First-principles data

[harmonic transition-state theory on RPBE//rev-vdW-DF2] reaction Ir(cod)(Cp)* → Ir(cod)* + (Cp)* on Ir(111) precovered with 5.6 CO per nm², 1.61 nm² cell, cod: 1,5-cyclooctadiene (remark: the path may rise further; any barrier to entering the layer is left out; only an estimate, as no saddle converged; may be too fast, as any rise to the separated fragments isn't counted): log10 of the reaction probability per collision from the gas (300 °C, if the layer doesn't block it) = -20.8
[harmonic transition-state theory on RPBE//rev-vdW-DF2] reaction SiHCl3* → SiCl3* + H* on Si-terminated NiSi2(111) precovered with 7.8 CO per nm², 1.15 nm² of surface per periodic cell (remark: the layer has a lower arrangement that the search missed; counts from the reactant's rearranged layer; the top may be too high, as its layer is in a higher form than the reactant's; the layer is metastable; only an estimate, as no saddle converged; may be too fast, as any rise to the separated fragments isn't counted): log10 of the reaction probability per collision from the gas (300 °C, if the layer doesn't block it) = -15.1
[harmonic transition-state theory on r²SCAN+rVV10//rev-vdW-DF2] reaction MoCp(CO)2(NO)* → MoCp(CO)(NO)* + CO* on Mo(321) precovered with 10.8 H per nm², 1.67 nm² of surface per periodic cell (remark: the same calculation in rev-vdW-DF2 missed its lab check on clean surfaces' barriers; may be too fast, as any rise to the separated fragments isn't counted): log10 of the reaction probability per collision from the gas (300 °C, if the layer doesn't block it) = 0.0
[harmonic transition-state theory on optB88-vdW//rev-vdW-DF2] the reaction HI* → H* + I* on Ru(0001) precovered with 1.3 cod per nm², 1.59 nm² cell, cod: 1,5-cyclooctadiene (remark: the same calculation in rev-vdW-DF2 missed its lab check on clean surfaces' barriers; any barrier to entering the layer is left out; the saddle is mainly another motion than the bond's breaking): log10 of the reaction probability per collision from the gas (300 °C, if the layer doesn't block it) = 0.0
[harmonic transition-state theory on rev-vdW-DF2] reaction Rh(C2H4)2(acac)* → Rh(C2H4)(acac)* + C2H4* on Rh(111) precovered with 10.2 O per nm², 1.57 nm² cell, acac: acetylacetonate (remark: this method missed its lab check on clean surfaces' barriers; any barrier to entering the layer is left out; may be too fast, as any rise to the separated fragments isn't counted): log10 of the reaction probability per collision from the gas (300 °C, if the layer doesn't block it) = -0.1
[harmonic transition-state theory on r²SCAN+rVV10//rev-vdW-DF2] Br loss from TiBr4* to form TiBr3* and Br* on the Si-terminated (111) facet of C54-type TiSi2 already bearing 5.9 I adatoms per nm², 1.36 nm² of surface per periodic cell (remark: the same calculation in rev-vdW-DF2 missed its lab check on clean surfaces' barriers; the layer has a lower arrangement that the search missed; the layer rearranges into a higher form than its reference, and a lower one may exist; any barrier to entering the layer is left out; only an estimate, as no saddle converged; may be too fast, as any rise to the separated fragments isn't counted): log10 of the reaction probability per collision from the gas (300 °C, if the layer doesn't block it) = -3.2
[harmonic transition-state theory on optB88-vdW//rev-vdW-DF2] the reaction Si2H6* → 2 SiH3* on Si-terminated IrSi(011) (axes b < a < c) precovered with 2.5 CH2CHCH2 per nm², 1.57 nm² cell (remark: the same calculation in rev-vdW-DF2 missed its lab check on clean surfaces' barriers; the path may rise further; any barrier to entering the layer is left out; only an estimate, as no saddle converged): log10 of the reaction probability per collision from the gas (300 °C, if the layer doesn't block it) = -3.9
[harmonic transition-state theory on rev-vdW-DF2] the reaction SiCl4* → SiCl3* + Cl* on Si-terminated Mo3Si(110) precovered with 14.8 F per nm², 1.35 nm² cell (remark: this method missed its lab check on clean surfaces' barriers; the layer has a lower arrangement that the search missed; the barrier may be too high, as the path starts above the reactants' lowest state; the surface itself rearranges; the layer rearranges into a higher form than its reference, and a lower one may exist; may include a further rebuilding of the surface; no saddle was found on the path): log10 of the reaction probability per collision from the gas (300 °C, if the layer doesn't block it) = -20.0
[harmonic transition-state theory on r²SCAN+rVV10//rev-vdW-DF2] reaction Ni(Me-amd)2* → Ni(CH3NC(CH3)NCH2)(Me-amd)* + H* on Al/Ni-terminated NiAl(110) precovered with 2.4 Me-amd per nm², 1.64 nm² cell, Me-amd: N,N'-dimethylacetamidinate (remark: the same calculation in rev-vdW-DF2 missed its lab check on clean surfaces' barriers; any barrier to entering the layer is left out; may be too fast, as any rise to the separated fragments isn't counted): log10 of the reaction probability per collision from the gas (300 °C, if the layer doesn't block it) = -2.1
[harmonic transition-state theory on RPBE//rev-vdW-DF2] the reaction SiHCl3* → SiHCl2* + Cl* on Si-terminated CoSi2(111) precovered with 4.0 (Cp) per nm², 1.49 nm² cell (remark: the layer has a lower arrangement that the search missed; the barrier may be too low, as DFT didn't follow the whole path): log10 of the reaction probability per collision from the gas (300 °C, if the layer doesn't block it) = -25.8
[harmonic transition-state theory on RPBE//rev-vdW-DF2] surface reaction MoO2Cl2_ad → MoO2Cl_ad + Cl_ad on Si-terminated MoSi2(112) (tetragonal phase) in the presence of 7.3 coadsorbed H per nm², 1.24 nm² of surface per periodic cell (remark: the surface itself rearranges; the layer rearranges into a higher form than its reference, and a lower one may exist; may be too fast, as any rise to the separated fragments isn't counted): log10 of the reaction probability per collision from the gas (300 °C, if the layer doesn't block it) = -0.1
[harmonic transition-state theory on r²SCAN+rVV10//rev-vdW-DF2] the reaction AlH(CH3)2* → AlH(CH3)* + CH3* on Al/Sc-terminated Al3Sc(111) precovered with 8.6 Cl per nm², 1.16 nm² cell (remark: the same calculation in rev-vdW-DF2 missed its lab check on clean surfaces' barriers; any barrier to entering the layer is left out): log10 of the reaction probability per collision from the gas (300 °C, if the layer doesn't block it) = -4.4